With PBEsol on rescaled r²SCAN geometries, we obtain for H bound to the Nb vacancy in hexagonal NbN (P-6m2) (H coordination: 2 Nb + 4 N) (remark: not checked against measurements) a ZPE-uncorrected E_bind(H_i–vacancy) with attraction taken as positive of 0.76 eV and an E_b(H–vacancy) for interstitial H (positive = bound, incl. r²SCAN ZPE) of 0.80 eV.
With r²SCAN+rVV10, we obtain for a shorted capacitor of polar (Pca21) HfO2 (001) between N-ended WN(0001) electrodes (8 cation planes thick, NiAs-type WN strained to fit the film, abrupt single-domain model, polarization counted from cubic fluorite) (remark: not checked against measurements; the electrode is strained by up to 6.7%; an electrode reconstructed) a P_z(mid-film structure) − P_z(cubic fluorite) at zero field of 84.9 μC/cm2, an electric displacement field at the center of the film of 91.5 μC/cm2 and a mid-film ε_⊥ (vs. bulk clamped to the film's in-plane lattice) of -1.5 %.